Formula  Space group  System  Method  Remark  Substitution energy [eV]
RbCl  R3m  Cs substituting for Rb (site 1 of 2), 1 in 14  PET-OMat-S (machine-learned potential)  -  -0.01
Mg3BN3  No. 123  Ag incorporated on the Mg sublattice (4-fold site), sublattice concentration 1/24  PBEsol  -  3.31
Ga3AuCa4  No. 25  In incorporated on the Au sublattice, sublattice concentration 1/4  PBEsol  -  0.62
Sn2ZnCdRb4  No. 12  In incorporated on the Zn sublattice, sublattice concentration 1/4  r2SCAN+D3(BJ)-ATM  doubtful: it includes the strain energy of another functional's geometry  -0.06
ZrAg2Rb2S2Se2  No. 5  Ta incorporated on the Zr sublattice, sublattice concentration 1/4  PET-OMat-S+D3(BJ) (machine-learned potential)  -  1.78
ReWNb2Se8  No. 25  Ta incorporated on the Re sublattice, sublattice concentration 1/4  r2SCAN+D3(BJ)  -  -3.39
pilsenite (Bi4Te3)  No. 166  Ge incorporated on the Bi sublattice (6-fold site), sublattice concentration 1/16  PET-OMat-S (machine-learned potential)  -  0.16
Sc4InN3  P63/mmc  V substituting for Sc (3-fold site), 1 in 24  r2SCAN+rVV10  doubtful  1.80